Calculated properties

DFT (PBEsol) gives CuMn2BiSe4 [Cm] (-1% uniaxial strain along [010]) a longest distance from Cu to its first shell of neighbours of 2.429 Å and a mean transverse strain of 0.349 %.
DFT (r2SCAN) predicts that příbramite (CuSbSe<sub>2</sub>) [Pnma, orthorhombic] (biaxially strained by -1.5% in the (001) plane) has a longest distance from Cu to its first shell of neighbours of 2.413 Å and a strain normal to the (001) plane of 1.420 %.
DFT (r2SCAN) predicts that RhCu [Cmmm] (at 12 GPa) has a longest distance from Cu to its first shell of neighbours of 2.657 Å and a change in volume of -4.988 %.
DFT (r2SCAN) predicts that Na<sub>2</sub>Cu<sub>4</sub>S<sub>3</sub> [C2/m, monoclinic] (biaxially strained by +1.2% in the (010) plane) has a longest distance from Cu to its first shell of neighbours of 2.784 Å and a strain normal to the (010) plane of -0.700 %.
DFT-LDA predicts that Ag2Cu3AuSn2 [Pm] (+0.5% biaxial strain in the (001) plane) has a longest distance from Cu to its first shell of neighbours of 2.983 Å and a strain normal to the (001) plane of -0.634 %.
DFT (PBEsol) gives AuCu<sub>3</sub>Sn<sub>4</sub> [C2/m, monoclinic] (biaxially strained by -0.8% in the (001) plane) a longest distance from Cu to its first shell of neighbours of 2.771 Å and a strain normal to the (001) plane of 0.752 %.
DFT (PBEsol) gives Cu<sub>3</sub>TaAs<sub>2</sub>I<sub>2</sub> [Cmm2, orthorhombic] ((010) plane strained biaxially by +1.5%, remaining dimensions unchanged) (remark: doubtful) a longest distance from Cu to its first shell of neighbours of 3.112 Å.
DFT (PBEsol) gives Cu<sub>6</sub>AlGe [Pmm2, orthorhombic] (biaxially strained by +2% in the (100) plane) a longest distance from Cu to its first shell of neighbours of 2.680 Å and a strain normal to the (100) plane of -1.537 %.
DFT-LDA gives Ti<sub>2</sub>NiCu [P2<sub>1</sub>/m, monoclinic] (-0.75% [001] uniaxial strain) a longest distance from Cu to its first shell of neighbours of 2.604 Å and a mean transverse strain of 0.251 %.
DFT (PBE) predicts that NiCuZn<sub>2</sub> [Pmmm, orthorhombic] (biaxially strained by +1.2% in the (010) plane) has a longest distance from Cu to its first shell of neighbours of 2.749 Å and a strain normal to the (010) plane of -1.875 %.
DFT (PBE) predicts that MgCu2 [I4/mmm] (+3% uniaxial strain along [100], other dimensions held) (remark: doubtful) has a longest distance from Cu to its first shell of neighbours of 3.219 Å.
DFT (PBEsol) gives CuCrO<sub>2</sub> [C2/m, monoclinic] (biaxially strained by +0.5% in the (001) plane) a longest distance from Cu to its first shell of neighbours of 1.838 Å and a strain normal to the (001) plane of -0.309 %.
DFT (PBEsol) predicts that CoAg<sub>2</sub>Cu [Ama2, orthorhombic] (-2% [010] uniaxial strain) has a longest distance from Cu to its first shell of neighbours of 2.935 Å and a mean transverse strain of 0.765 %.
DFT (r2SCAN) predicts that Ag2Cu3Al3 [C2/m] (at 4 GPa) has a longest distance from Cu to its first shell of neighbours of 3.218 Å and a change in volume of -3.003 %.
DFT (PBEsol) gives Ni3AuCu2Sn2 [Pm] (-2.4% biaxial strain in the (001) plane) a longest distance from Cu to its first shell of neighbours of 3.293 Å.
DFT (PBE) gives In<sub>3</sub>Cu<sub>5</sub>O<sub>4</sub> [C2, monoclinic] (biaxially strained by +1.5% in the (100) plane) a longest distance from Cu to its first shell of neighbours of 1.864 Å and a strain normal to the (100) plane of -2.131 %.
DFT (r2SCAN) gives Sr<sub>2</sub>CuO<sub>3</sub> [Immm, orthorhombic] a longest distance from Cu to its first shell of neighbours of 1.966 Å.
DFT (PBEsol) predicts that Cu<sub>2</sub>NiSn [Amm2, orthorhombic] (+0.75% [100] uniaxial strain) has a longest distance from Cu to its first shell of neighbours of 2.905 Å and a mean transverse strain of -0.252 %.
DFT (PBE) gives Ni<sub>3</sub>Cu<sub>3</sub>Sn<sub>2</sub> [Pmm2, orthorhombic] a longest distance from Cu to its first shell of neighbours of 2.889 Å.
DFT (PBEsol) predicts that MnCu<sub>3</sub> [Cmmm, orthorhombic] (-1.5% [010] uniaxial strain) (remark: not the ground state) has a longest distance from Cu to its first shell of neighbours of 2.601 Å and a mean transverse strain of 0.645 %.
DFT (PBEsol) predicts that CoCu [Cmmm, orthorhombic] has a longest distance from Cu to its first shell of neighbours of 2.901 Å.